DFT results

With r2SCAN, we obtain for LaAuSn in F-43m (temperature: 300) a r2SCAN Boltzmann-transport lattice thermal conductivity κ$_{l}$ along the best-conducting direction at 300 K of 2.41 W/m-K, a Tr(κ$_{L}$)/3 of the isotopically pure material at 300 K (BTE, r2SCAN functional) of 2.43 W/m-K, a four-phonon contribution to the total scattering rate of heat-carrying phonons at 300 K (BTE, r2SCAN) of 14.0 %, a κ-weighted median phonon MFP (r2SCAN, BTE, 300 K) of 61.7 nm, a κ$_{ph}$,a (300 K, r2SCAN BTE) of 2.41 W/m-K and a lattice thermal conductivity along the b axis at 300 K (BTE, r2SCAN) of 2.41 W/m-K.
With r2SCAN, we obtain for monoclinic Mg$_{6}$Ge$_{2}$C$_{3}$ in C2/m, no. 12 (temperature: 300) a r2SCAN Boltzmann-transport lattice thermal conductivity κ$_{l}$ along the best-conducting direction at 300 K of 9.63 W/m-K, a Tr(κ$_{L}$)/3 of the isotopically pure material at 300 K (BTE, r2SCAN functional) of 7.16 W/m-K, a four-phonon contribution to the total scattering rate of heat-carrying phonons at 300 K (BTE, r2SCAN) of 7.5 %, a κ-weighted median phonon MFP (r2SCAN, BTE, 300 K) of 28.4 nm, a κ$_{ph}$,a (300 K, r2SCAN BTE) of 9.26 W/m-K and a lattice thermal conductivity along the b axis at 300 K (BTE, r2SCAN) of 8.15 W/m-K.
Calculations on rhombohedral RbTe$_{2}$O$_{6}$ in R-3m, no. 166 (temperature: 300) with r2SCAN yield a r2SCAN Boltzmann-transport lattice thermal conductivity κ$_{l}$ along the best-conducting direction at 300 K of 1.35 W/m-K, a Tr(κ$_{L}$)/3 of the isotopically pure material at 300 K (BTE, r2SCAN functional) of 1.32 W/m-K, a four-phonon contribution to the total scattering rate of heat-carrying phonons at 300 K (BTE, r2SCAN) of 22.1 %, a κ-weighted median phonon MFP (r2SCAN, BTE, 300 K) of 1.7 nm, a lattice thermal conductivity along the b axis at 300 K (BTE, r2SCAN) of 1.35 W/m-K and a lattice thermal conductivity along the c axis at 300 K (BTE, r2SCAN) of 1.26 W/m-K.
With r2SCAN, we obtain for orthorhombic Zn$_{2}$AsN$_{3}$ in Imm2, no. 44 (temperature: 300) a r2SCAN Boltzmann-transport lattice thermal conductivity κ$_{l}$ along the best-conducting direction at 300 K of 45.84 W/m-K, a Tr(κ$_{L}$)/3 of the isotopically pure material at 300 K (BTE, r2SCAN functional) of 44.10 W/m-K, a four-phonon contribution to the total scattering rate of heat-carrying phonons at 300 K (BTE, r2SCAN) of 4.5 %, a κ-weighted median phonon MFP (r2SCAN, BTE, 300 K) of 227.1 nm, a κ$_{ph}$,a (300 K, r2SCAN BTE) of 45.84 W/m-K and a lattice thermal conductivity along the b axis at 300 K (BTE, r2SCAN) of 41.24 W/m-K.
With r2SCAN, we obtain for cubic Ca$_{3}$CdO$_{4}$ in Pm-3m, no. 221 (temperature: 300) a r2SCAN Boltzmann-transport lattice thermal conductivity κ$_{l}$ along the best-conducting direction at 300 K of 12.40 W/m-K, a Tr(κ$_{L}$)/3 of the isotopically pure material at 300 K (BTE, r2SCAN functional) of 12.56 W/m-K, a four-phonon contribution to the total scattering rate of heat-carrying phonons at 300 K (BTE, r2SCAN) of 12.0 %, a κ-weighted median phonon MFP (r2SCAN, BTE, 300 K) of 135.6 nm, a κ$_{ph}$,a (300 K, r2SCAN BTE) of 12.40 W/m-K and a lattice thermal conductivity along the b axis at 300 K (BTE, r2SCAN) of 12.40 W/m-K.
With r2SCAN, we obtain for Cu2GaAlO4 in C2/m (temperature: 300) a r2SCAN Boltzmann-transport lattice thermal conductivity κ$_{l}$ along the best-conducting direction at 300 K of 42.71 W/m-K, a Tr(κ$_{L}$)/3 of the isotopically pure material at 300 K (BTE, r2SCAN functional) of 29.52 W/m-K, a four-phonon contribution to the total scattering rate of heat-carrying phonons at 300 K (BTE, r2SCAN) of 11.6 %, a κ-weighted median phonon MFP (r2SCAN, BTE, 300 K) of 143.5 nm, a κ$_{ph}$,a (300 K, r2SCAN BTE) of 41.38 W/m-K and a lattice thermal conductivity along the b axis at 300 K (BTE, r2SCAN) of 24.60 W/m-K.
Calculations on rhombohedral LaPa$_{7}$O$_{19}$ in R3m, no. 160 (temperature: 300) with r2SCAN yield a r2SCAN Boltzmann-transport lattice thermal conductivity κ$_{l}$ along the best-conducting direction at 300 K of 5.54 W/m-K, a Tr(κ$_{L}$)/3 of the isotopically pure material at 300 K (BTE, r2SCAN functional) of 4.77 W/m-K, a four-phonon contribution to the total scattering rate of heat-carrying phonons at 300 K (BTE, r2SCAN) of 4.4 %, a κ-weighted median phonon MFP (r2SCAN, BTE, 300 K) of 17.9 nm, a κ$_{ph}$,a (300 K, r2SCAN BTE) of 5.54 W/m-K and a lattice thermal conductivity along the b axis at 300 K (BTE, r2SCAN) of 5.54 W/m-K.
With r2SCAN, we obtain for CaFe2O4-type BaLa$_{2}$O$_{4}$ (temperature: 300) a r2SCAN Boltzmann-transport lattice thermal conductivity κ$_{l}$ along the best-conducting direction at 300 K of 2.90 W/m-K, a Tr(κ$_{L}$)/3 of the isotopically pure material at 300 K (BTE, r2SCAN functional) of 1.93 W/m-K, a four-phonon contribution to the total scattering rate of heat-carrying phonons at 300 K (BTE, r2SCAN) of 15.0 %, a κ-weighted median phonon MFP (r2SCAN, BTE, 300 K) of 12.1 nm, a κ$_{ph}$,a (300 K, r2SCAN BTE) of 1.55 W/m-K and a lattice thermal conductivity along the b axis at 300 K (BTE, r2SCAN) of 2.90 W/m-K.
With r2SCAN, we obtain for 2H-CuAlO2 in P63/mmc a r2SCAN Boltzmann-transport lattice thermal conductivity κ$_{l}$ along the best-conducting direction at 300 K of 79.10 W/m-K.
Calculations on cubic Be$_{3}$WN$_{4}$ in P-43m, no. 215 (temperature: 300) with r2SCAN yield a r2SCAN Boltzmann-transport lattice thermal conductivity κ$_{l}$ along the best-conducting direction at 300 K of 54.47 W/m-K, a Tr(κ$_{L}$)/3 of the isotopically pure material at 300 K (BTE, r2SCAN functional) of 55.84 W/m-K, a four-phonon contribution to the total scattering rate of heat-carrying phonons at 300 K (BTE, r2SCAN) of 3.3 %, a κ-weighted median phonon MFP (r2SCAN, BTE, 300 K) of 149.2 nm, a κ$_{ph}$,a (300 K, r2SCAN BTE) of 54.47 W/m-K and a lattice thermal conductivity along the b axis at 300 K (BTE, r2SCAN) of 54.47 W/m-K.
Calculations on tetragonal ZnSb$_{2}$ in P4$_{1}$2$_{1}$2, no. 92 (temperature: 300) with r2SCAN yield a r2SCAN Boltzmann-transport lattice thermal conductivity κ$_{l}$ along the best-conducting direction at 300 K of 7.09 W/m-K, a Tr(κ$_{L}$)/3 of the isotopically pure material at 300 K (BTE, r2SCAN functional) of 6.52 W/m-K, a four-phonon contribution to the total scattering rate of heat-carrying phonons at 300 K (BTE, r2SCAN) of 8.5 %, a κ-weighted median phonon MFP (r2SCAN, BTE, 300 K) of 186.6 nm, a κ$_{ph}$,a (300 K, r2SCAN BTE) of 7.09 W/m-K and a lattice thermal conductivity along the b axis at 300 K (BTE, r2SCAN) of 7.09 W/m-K.
With r2SCAN, we obtain for tetragonal Be$_{2}$GeSiP$_{4}$ in I-4, no. 82 (temperature: 300) a r2SCAN Boltzmann-transport lattice thermal conductivity κ$_{l}$ along the best-conducting direction at 300 K of 78.00 W/m-K, a Tr(κ$_{L}$)/3 of the isotopically pure material at 300 K (BTE, r2SCAN functional) of 86.11 W/m-K, a four-phonon contribution to the total scattering rate of heat-carrying phonons at 300 K (BTE, r2SCAN) of 4.6 %, a κ-weighted median phonon MFP (r2SCAN, BTE, 300 K) of 621.9 nm, a κ$_{ph}$,a (300 K, r2SCAN BTE) of 78.00 W/m-K and a lattice thermal conductivity along the b axis at 300 K (BTE, r2SCAN) of 78.00 W/m-K.